[DFT (r2SCAN)] tetragonal CaPbN₂ [No. 122] (remark: without LO-TO splitting): highest zone-center phonon frequency = 547 cm-1
[hybrid DFT (HSE06)] rhombohedral Mo₂CrMn₃ [No. 166], +0.5% biaxial strain parallel to (0001): calculated band gap = 0.00 eV
[DFT (PBEsol)] tetragonal KGaSnS₄ [No. 82], -0.75% biaxial strain parallel to (001): lowest optical phonon at the zone centre (negative if imaginary) = 65.65 cm⁻¹, mean electronic relative permittivity = 4.906, long-wavelength refractive index (mean over directions) = 2.215, birefringence (extraordinary less ordinary index) = -0.047
[r2SCAN+rVV10] tetragonal ScHf₄ [No. 87]: volume = 22.4 Å³/atom